DFT results

Sr5W2N7 [P-1, #2] was studied in DFT-r2SCAN, where its electron mass in a direction 14° away from the perpendicular to the b–c plane equals 1.3 m_e, its effective electron mass along a direction 19° from [010] equals 1.8 m_e and its effective mass mn* for electrons 18° away from [01−1] equals 2.5 m_e.
Ba3Cu2PuO9 [C2/m] was studied in DFT-r2SCAN, where its me*[010] equals 1.4 m_e, its effective mass mn* for electrons 4° away from [101] equals 2.5 m_e and its effective mass mn* for electrons 16° away from [10−1] equals 7.2 m_e.
Within r2SCAN+rVV10, Sr5As4 [Cmce, #64] is found to have an electron effective mass along c of 0.60 m_e, a me*[010] of 0.88 m_e and an electron effective mass along a of 4.1 m_e.
HfO2 [C2/m, #12] was studied in DFT-r2SCAN, where its effective mass mn* for electrons 5° away from [101] equals 0.86 m_e, its me*[010] equals 1.5 m_e and its [10−1]-direction electron mass equals 1.9 m_e.
RhAsS [Pmn21, #31] was studied in DFT-r2SCAN, where its electron effective mass along c equals 0.39 m_e, its me*[010] equals 0.47 m_e and its electron effective mass along a equals 0.57 m_e.
Within r2SCAN+U, MgV4O8F4 [P1, #1] is found to have an electron effective mass along a of 1.1 m_e.
Sr2P2O7 [Pnma, #62] was studied in DFT-r2SCAN, where its electron effective mass along a equals 0.52 m_e, its electron effective mass along c equals 0.53 m_e and its me*[010] equals 0.53 m_e.
Within r2SCAN+rVV10, Na3Pm2AcS6 [C2/m, #12] is found to have a me*[010] of 0.50 m_e, an electron mass in a direction 10° away from the perpendicular to the b–c plane of 0.55 m_e and an electron effective mass me* at 10° from c of 0.68 m_e.
TlZnVF6 [Imma] was studied in r2SCAN+U, where its electron effective mass along a equals 38 m_e.
C12H17KO [P21, #4] was studied in r2SCAN+rVV10, where its me*[010] equals 1.8 m_e, its electron effective mass me* at 17° from the (001) normal equals 4.5 m_e and its effective electron mass at 17° to the a direction equals 16 m_e.
Within r2SCAN+rVV10, ordered Cs0.5Rb1.5CuP [Pm, #6] is found to have a me*[010] of 0.33 m_e, an electron mass in a direction 2° away from the perpendicular to the b–c plane of 0.50 m_e and an electron effective mass me* at 2° from c of 0.59 m_e.
NaSr2InCl8 [P2/m, #10] was studied in r2SCAN+rVV10, where its effective mass mn* for electrons 15° away from [101] equals 0.88 m_e, its me*[010] equals 1.1 m_e and its effective mass mn* for electrons 13° away from [10−1] equals 1.1 m_e.